Simulation summary

HISS + one-dimensional multiphonon theory with HSE06 coupling gives Cr substituting for Ti (Cr$_{Ti}$) in tetragonal strontium titanate (spin state with total moment 0 μB for defect charge +2 and 1 μB for defect charge +1) (remark: the same atoms are lower as another defect; depends on the cell's size; may include a distortion of the host itself; other routes probably dominate; such values missed their lab check badly, and real capture can be far faster) a hole capture cross-section σ$_p$ at 300 K via direct multiphonon emission, defect charge q = +1 before capture of 1.4e-18 cm².

HSE06 on r2SCAN geometries gives a Ga atom (bonded to 4 O; to 5 O without the defect; 3.76 Å from the defect) at an O vacancy (charge +2; the missing O was bonded to 3 Ga; nearest metals Ga at 1.9 Å, Ga at 1.9 Å, Ga at 2.0 Å, Ga at 3.1 Å and Ga at 3.2 Å) in non-crystalline Ga$_2$O$_3$ (remark: such values missed their lab check; a learned potential made the glass) a nuclear quadrupole coupling constant C_Q of ⁷¹Ga of -19.0 MHz.

rev-vdW-DF2 gives a single Co adatom on monolayer h-BN under 3% of biaxial tension (remark: the same calculation in r2SCAN+rVV10 missed its lab check on metal adatoms; a closer site of lower spin may have been missed) an E$_b$ of the adatom relative to the free atom (negative = bound) of -0.679 eV.

B3LYP-D4/C-PCM gives the second transition state in the aqueous oxidation of the Si-Si bond of SiH(SiH3)F-SiH3 (a cluster model of silicon) by H2O2 with HCl (3 further explicit waters, etchant at 1 mol/L, its parts already together, multistep oxidation; at this point: 2 Si-O bonds form, Si-Si breaks, O-O breaks and H transfer) a d(Si–Si) for the bond to the leaving group of 2.428 Å, a magnitude of the imaginary wavenumber of 475 cm⁻¹, a forming Si–O bond distance of 2.929 Å and an entering group–reaction centre–leaving group angle of 104 deg.

r²SCAN predicts that Na+Al co-substituted ZnO in the zinc blende structure (cation site fractions: Na 8.33%, Al 8.33%) (fully relaxed, single Zn$_{40}$Na$_4$Al$_4$O$_{48}$ SQS) (remark: not checked against measurements) has an a-axis length of 4.562 Å.

r²SCAN gives an O atom (bonded to 2 In and 2 Zn at 1.97 to 2.26 Å) in amorphous oxide with a metal composition of In:Ga:Zn = 2:1:3 (quenched structure 5, no defects) (remark: such values missed their lab check; a learned potential made the glass) a nuclear quadrupole coupling constant C_Q of ¹⁷O of 2.15 MHz and a quadrupole asymmetry parameter η of 0.54.

r2SCAN+rVV10 predicts that the ligand transfer F* + SiBr4 → Br* + SiFBr3, which hands Br to a top Hf atom (originally bonded to 6 F) on amorphous HfF4 (1.39 nm² cell) (remark: this method missed its lab check on barriers; one site of one small amorphous model) has an activation energy E$_a$, referenced to the adsorbed state of 0.79 eV, a ΔE$_{TS}$ (relative to the separated reactants) of 0.11 eV, a reverse reaction barrier with the products still adsorbed of 0.95 eV and an effective barrier including desorption, defined as the largest rise from any state to a later state of 0.79 eV.

r2SCAN+rVV10 predicts that a titanium adatom on iron (100) (remark: this method missed its lab check on metal adatoms; functionals disagree on its spin) has an E$_b$ of the adatom relative to the free atom (negative = bound) of -4.555 eV.

rev-vdW-DF2 + harmonic transition-state theory predicts that outward diffusion of F at the Si/Ti-terminated C54-TiSi2(131) surface (axes a < b < c, the most weakly bound atom of an adsorbed layer of 9.5 F atoms/nm² (7 per cell), with the others left on the surface, from its most stable site up to 2.15 Å deep to that on the surface) (remark: not checked against measurements; metastable, as a structure with a displaced host atom lies over 1 eV lower; rough, as the saddle is mainly a motion of other atoms; the saddle leads to a state with another adatom moved) has a log10 of the rate coefficient in 1/s at 200 °C of 12.0, a log10 of the rate coefficient in 1/s at 300 °C of 12.1 and a log10 of the rate coefficient in 1/s at 400 °C of 12.3.

PBE0-D3(BJ)/SMD//B3LYP-D4 predicts that the NH$_3$-promoted aqueous hydrolysis of the Si-Si bond of SiH(SiH$_3$)(OH)-SiH$_3$ (Si cluster model) (1 M etchant, 3 more waters treated explicitly, associative channel) (remark: this method missed its lab check) has a relative Gibbs energy of the post-reaction complex (25 °C, separated reactants as zero) of -57.2 kJ/mol.

transition-state theory with Eckart tunneling on ωB97M-V//ωB97X-D3(BJ) gives the gas-phase conversion of SiBr(OH)$_3$ to Si(OH)$_4$ via protonolysis by H$_2$O with release of HBr (remark: this method missed its lab check on rates) a log10 per-collision reaction probability (HPL, 100 °C) of -11.8, a log10 per-collision reaction probability (HPL, 200 °C) of -10.4, a log10 per-collision reaction probability (HPL, 300 °C) of -9.5 and a log10 per-collision reaction probability (HPL, 400 °C) of -8.8.

r²SCAN predicts that the B–Al complex (B$_{Si}$–Al$_{Si}$) in low quartz (silica) (minimum-energy configuration at every charge state) (remark: the supercell may bias an open shell's anisotropy; not checked against measurements) has a minimum eigenvalue of the elastic dipole tensor P(q = -1), electron chemical potential at the VBM (positive for a defect that expands the host) of -4.5 eV, a median eigenvalue of P$_{ij}$ for q = -1 and E$_F$ = E$_v$ (positive = lattice expansion) of -0.9 eV and a maximum principal elastic dipole, charge -1, E$_F$ − E$_{VBM}$ = 0 (positive for expansion) of 3.5 eV.